DFT results

Ti6Fe7Al16 (Fm-3m) by r2SCAN → nearest-neighbour bond length d(Fe–Al) 2.43 angstrom, nearest-neighbour bond length d(Ti–Al) 2.72 angstrom
heteromorphite (Pb7Sb8S19) by r²SCAN+rVV10 → nearest-neighbour bond length d(Sb–S) 2.42 angstrom, nearest-neighbour bond length d(Pb–S) 2.77 angstrom
Ge3(PO4)F3 (R3) by r2SCAN → nearest-neighbour bond length d(P–O) 1.54 angstrom, nearest-neighbour bond length d(Ge–F) 1.88 angstrom
K5InBr6 (C2/m) by r²SCAN+rVV10 → nearest-neighbour bond length d(K–Br) 3.25 angstrom, nearest-neighbour bond length d(In–Br) 3.29 angstrom
C2H8N2 (P21/c) by r²SCAN+rVV10 → nearest-neighbour bond length d(H–N) 1.02 angstrom, nearest-neighbour bond length d(C–H) 1.10 angstrom
BaPdAl3 (Cmcm) by r2SCAN → nearest-neighbour bond length d(Pd–Al) 2.60 angstrom, nearest-neighbour bond length d(Ba–Al) 3.33 angstrom
Cs3ScV2O8 (P-3m1) by r2SCAN → nearest-neighbour bond length d(V–O) 1.66 angstrom, nearest-neighbour bond length d(Sc–O) 2.13 angstrom, nearest-neighbour bond length d(Cs–O) 2.94 angstrom
KVP4O12 (C2/m) by r²SCAN+U → nearest-neighbour bond length d(P–O) 1.47 angstrom, nearest-neighbour bond length d(V–O) 1.96 angstrom, nearest-neighbour bond length d(K–O) 2.74 angstrom
Sr2TiMoO6 (P21/c) by r²SCAN+U → nearest-neighbour bond length d(Ti–O) 1.93 angstrom, nearest-neighbour bond length d(Mo–O) 1.99 angstrom, nearest-neighbour bond length d(Sr–O) 2.58 angstrom
Mg2Au (Pnma) by r2SCAN → nearest-neighbour bond length d(Mg–Au) 2.73 angstrom
Sc2GaSn3 (I41/amd) by r2SCAN → nearest-neighbour bond length d(Ga–Sn) 2.94 angstrom, nearest-neighbour bond length d(Sc–Sn) 2.97 angstrom
Mg3CuAu12 (P4/mmm) by r2SCAN → nearest-neighbour spacing d(Au–Au) 2.83 angstrom, nearest-neighbour bond length d(Cu–Au) 2.83 angstrom, nearest-neighbour bond length d(Mg–Au) 2.88 angstrom
C5H6O2 (P212121) by r²SCAN+rVV10 → nearest-neighbour bond length d(H–O) 0.99 angstrom, nearest-neighbour bond length d(C–H) 1.08 angstrom, nearest-neighbour bond length d(C–O) 1.23 angstrom
PdCu2Au9 (P4/mmm) by r2SCAN → nearest-neighbour bond length d(Cu–Au) 2.81 angstrom, nearest-neighbour spacing d(Au–Au) 2.83 angstrom, nearest-neighbour bond length d(Pd–Au) 2.86 angstrom
Sc2Re3Si4 (P41212) by r2SCAN → nearest-neighbour bond length d(Re–Si) 2.41 angstrom, nearest-neighbour bond length d(Sc–Si) 2.70 angstrom
SrCa3Ni8 (R3m) by r2SCAN → nearest-neighbour spacing d(Ni–Ni) 2.51 angstrom, nearest-neighbour bond length d(Ca–Ni) 2.92 angstrom, nearest-neighbour bond length d(Sr–Ni) 2.98 angstrom
C18H14N2O3 (P-1) by r²SCAN+rVV10 → nearest-neighbour bond length d(H–N) 1.02 angstrom, nearest-neighbour bond length d(C–H) 1.08 angstrom, nearest-neighbour bond length d(C–O) 1.23 angstrom, nearest-neighbour bond length d(C–N) 1.28 angstrom, nearest-neighbour spacing d(C–C) 1.36 angstrom
Hf(SO4)2 (Pnma) by r2SCAN → nearest-neighbour bond length d(S–O) 1.43 angstrom, nearest-neighbour bond length d(Hf–O) 2.05 angstrom
ScPt2 (C2/m) by r2SCAN → nearest-neighbour bond length d(Sc–Pt) 2.75 angstrom, nearest-neighbour spacing d(Pt–Pt) 2.79 angstrom
C16H18O2 (C2/c) by r²SCAN+rVV10 → nearest-neighbour bond length d(C–H) 1.08 angstrom, nearest-neighbour bond length d(C–O) 1.36 angstrom, nearest-neighbour spacing d(C–C) 1.38 angstrom
Sr2VN3 (Cmcm) by r2SCAN → nearest-neighbour bond length d(V–N) 1.78 angstrom, nearest-neighbour bond length d(Sr–N) 2.51 angstrom
Li4FeRhO6 (C2) by r²SCAN+U → nearest-neighbour bond length d(Rh–O) 1.97 angstrom, nearest-neighbour bond length d(Fe–O) 1.98 angstrom, nearest-neighbour bond length d(Li–O) 2.04 angstrom
Pd2CuZn3Al3 (P-62m) by r2SCAN → nearest-neighbour bond length d(Cu–Zn) 2.48 angstrom, nearest-neighbour bond length d(Pd–Zn) 2.60 angstrom, nearest-neighbour bond length d(Cu–Al) 2.67 angstrom
Y5Ga2Ge (I4/mcm) by r2SCAN → nearest-neighbour spacing d(Ga–Ga) 2.72 angstrom, nearest-neighbour bond length d(Y–Ga) 3.03 angstrom, nearest-neighbour bond length d(Y–Ge) 3.19 angstrom
SrMgAl (Imma) by r2SCAN → nearest-neighbour bond length d(Mg–Al) 3.05 angstrom, nearest-neighbour bond length d(Sr–Al) 3.52 angstrom
GdTlPo2 (R-3m) by r²SCAN+rVV10 → nearest-neighbour bond length d(Gd–Po) 3.19 angstrom, nearest-neighbour bond length d(Tl–Po) 3.47 angstrom
U2Mn12P7 (P-6) by r2SCAN → nearest-neighbour bond length d(Mn–P) 2.31 angstrom, nearest-neighbour bond length d(U–P) 2.90 angstrom
Ti2PdC (R3m) by r2SCAN → nearest-neighbour bond length d(Ti–C) 2.10 angstrom, nearest-neighbour bond length d(Ti–Pd) 2.76 angstrom
Na2CeNp2S6 (C2/m) by r²SCAN+rVV10 → nearest-neighbour bond length d(Ce–S) 2.75 angstrom, nearest-neighbour bond length d(Np–S) 2.76 angstrom, nearest-neighbour bond length d(Na–S) 2.92 angstrom
CaCo4As12 (Im-3) by r2SCAN → nearest-neighbour bond length d(Co–As) 2.36 angstrom, nearest-neighbour bond length d(Ca–As) 3.13 angstrom
SrPd3In2 (P6/mmm) by r2SCAN → nearest-neighbour bond length d(Pd–In) 2.72 angstrom, nearest-neighbour bond length d(Sr–In) 3.39 angstrom
CeAuSn (P63/mmc) by r2SCAN → nearest-neighbour bond length d(Au–Sn) 2.72 angstrom, nearest-neighbour bond length d(Ce–Au) 3.39 angstrom